Computed values

According to WC, rhombohedral trinickel disulfide (-2.4% uniaxial strain along [11-20], other dimensions held) has an average DOS within approximately ±0.2 eV of the Fermi level of 0.369 states/eV per atom, a strain-induced change in total energy of 6.287 meV/atom and a uniaxial stress (tension positive) of -6.767 GPa.

At the PET-OMAD-S (machine-learned potential) level, rhombohedral ordered MgS0.5Se0.25Te0.25 in R3m (remark: without LO-TO splitting) shows a top zone-centre optical mode of 365 1/cm.

According to rev-vdW-DF2, TiNiSi4 in F222 (at 20 GPa) has a cell volume per atom of 12.0 Å³/atom.

At the PBE+D3(BJ) level, trigonal ordered InTe0.25Se0.25S0.5 in P3m1 (+1.5% biaxial strain in the (0001) plane) shows a lattice strain perpendicular to the (0001) planes of -1.294 %.

According to GGA-PBEsol, beta-tridymite SiO2 in P63/mmc (+2.4% biaxial strain in the (0001) plane) (remark: doubtful) has a harmonic mean of the directional hole effective masses of 1.500 m_e.

At the r²SCAN level, cubic zirconium mononitride (+3% biaxial strain in the (001) plane, other dimensions held) shows a min. optical phonon freq. at Γ (imag. as negative) of 407.3 1/cm.

According to PBE+D3(BJ), tetragonal BiOI in P4/nmm (remark: without LO-TO splitting) has a top zone-centre optical mode of 429 1/cm.

At the PET-OMat-S (machine-learned potential) level, tetragonal WTeO6 in P4mm (remark: doubtful) shows a cell volume per atom of 14.1 Å³/atom.